crystal  symmetry  system  functional  result
Zr2Ru  P-3m1  on the lattice of Ta2Ru  r²SCAN  average distance from each atom to its closest neighbor 2.725 Å; average nearest-neighbor distance at the 8-coordinate Zr site 2.773 Å
hexagonal Zr2CAs  P6_3/mmc, hexagonal  constrained to the Ti2CAs lattice  r²SCAN  average distance from each atom to its closest neighbor 2.298 Å; average nearest-neighbor distance at the 3-coordinate Zr site 2.209 Å
InAl3P2As2  Cmm2  on the lattice of InAl3P2Sb2  r²SCAN  average distance from each atom to its closest neighbor 2.534 Å; average nearest-neighbor distance at the 4-coordinate As site 2.592 Å
tetragonal Zn-Au-Cu compound Zn4AuCu  P4/mmm, tetragonal  constrained to the Pd4AuCu lattice  r²SCAN  average distance from each atom to its closest neighbor 2.686 Å; average nearest-neighbor distance at the 12-coordinate Zn site 2.758 Å
YRu2Ge2  I4/mmm  on the lattice of CaRu2Ge2  r²SCAN  average distance from each atom to its closest neighbor 2.599 Å; average nearest-neighbor distance at the 18-coordinate Y site 3.323 Å
monoclinic ZnAg2GeSeTe3  Cm, monoclinic  constrained to the Ag2CdGeSeTe3 lattice  r²SCAN  average distance from each atom to its closest neighbor 2.607 Å; average nearest-neighbor distance at the 4-coordinate Zn site 2.712 Å
tetragonal barium indium oxide Ba3In2O6  I4/mmm, tetragonal  +3% [110]/[001] shear strain  HSE  average distance from each atom to its closest neighbor 2.244 Å; d_min(Ba–first shell) 2.557 Å; distance from barium to the furthest atom in its first coordination sphere 2.798 Å
hexagonal yttrium nickel silicide YNiSi  P-6m2, hexagonal  constrained to the YAuSi lattice  GGA-PBEsol  average distance from each atom to its closest neighbor 2.677 Å; average nearest-neighbor distance at the 3-coordinate Ni site 2.468 Å
tetragonal indium gallium phosphide InGa4P5  I-4m2, tetragonal  constrained to the InGa4As5 lattice  r²SCAN  average distance from each atom to its closest neighbor 2.478 Å; average nearest-neighbor distance at the 4-coordinate P site 2.494 Å
tetragonal Co-Pt compound CoPt8  I4/mmm, tetragonal  under biaxial strain of +1.5% in the (001) plane, other dimensions fixed  r²SCAN  average distance from each atom to its closest neighbor 2.750 Å; d_min(Pt–first shell) 2.735 Å; distance from platinum to the furthest atom in its first coordination sphere 2.881 Å
monoclinic Nb3SeTe8  C2/m, monoclinic  +2.25% [100]/[010] shear strain  r²SCAN+D3(BJ)  average distance from each atom to its closest neighbor 2.764 Å; d_min(Te–first shell) 2.735 Å; distance from tellurium to the furthest atom in its first coordination sphere 2.972 Å
orthorhombic silver scandium fluoride Ag2ScF5  Immm, orthorhombic  constrained to the Ag2AlF5 lattice  r²SCAN  average distance from each atom to its closest neighbor 2.040 Å; average nearest-neighbor distance at the 6-coordinate Sc site 1.944 Å
cubic cadmium selenide CdSe  Fm-3m, cubic  under biaxial strain of +2% in the (001) plane, other dimensions fixed  GGA-PBEsol  average distance from each atom to its closest neighbor 2.814 Å; d_min(Cd–first shell) 2.814 Å; distance from cadmium to the furthest atom in its first coordination sphere 2.870 Å
orthorhombic Ir-Ga compound IrGa2  Immm, orthorhombic  constrained to the IrAl2 lattice  r²SCAN  average distance from each atom to its closest neighbor 2.622 Å; average nearest-neighbor distance at the 12-coordinate Ga site 2.716 Å
monoclinic Sc2Te2Se  Cc, monoclinic  +3% [010]/[001] shear strain  HSE  average distance from each atom to its closest neighbor 2.772 Å; d_min(Sc–first shell) 2.691 Å; distance from scandium to the furthest atom in its first coordination sphere 3.086 Å
YTlSnI6  P312  on the lattice of YTlGeI6  r²SCAN  average distance from each atom to its closest neighbor 3.079 Å; average nearest-neighbor distance at the 6-coordinate Sn site 3.136 Å
trigonal yttrium gallium scandium nitride YGa4ScN6  P3m1, trigonal  constrained to the YGa4AlN6 lattice  r²SCAN  average distance from each atom to its closest neighbor 1.957 Å; average nearest-neighbor distance at the 4-coordinate Sc site 2.042 Å
tetragonal Ta-Zn-Al compound TaZnAl2  I-4m2, tetragonal  constrained to the WZnAl2 lattice  r²SCAN  average distance from each atom to its closest neighbor 2.618 Å; average nearest-neighbor distance at the 12-coordinate Ta site 2.746 Å
tetragonal Mo-Zn-Al compound MoZn2Al  P4/mmm, tetragonal  +3% [100]/[001] shear strain  r²SCAN  average distance from each atom to its closest neighbor 2.661 Å; d_min(Zn–first shell) 2.661 Å; distance from zinc to the furthest atom in its first coordination sphere 2.792 Å
AlB2-type ZrB2  -  +2.25% [11-20]/[1-100] shear strain  r²SCAN  average distance from each atom to its closest neighbor 2.050 Å; d_min(B–first shell) 1.806 Å; distance from boron to the furthest atom in its first coordination sphere 1.851 Å
rhombohedral Mn4HgS2Te3  R3m, rhombohedral  constrained to the HgZn4S2Te3 lattice  r²SCAN  average distance from each atom to its closest neighbor 2.505 Å; average nearest-neighbor distance at the 4-coordinate Mn site 2.547 Å
CuAl2-type In2Ag  -  under biaxial strain of -3% in the (001) plane, other dimensions fixed  r²SCAN  average distance from each atom to its closest neighbor 2.883 Å
tetragonal yttrium boride YB2  I4/mmm, tetragonal  constrained to the YC2 lattice  GGA-PBEsol  average distance from each atom to its closest neighbor 1.785 Å; average distance from the B site to its first coordination shell 1.521 Å
tetragonal erbium bismuth nitride Er2BiN2  I4/mmm, tetragonal  constrained to the Er2BiO2 lattice  GGA-PBEsol  average distance from each atom to its closest neighbor 2.453 Å; average nearest-neighbor distance at the 4-coordinate N site 2.168 Å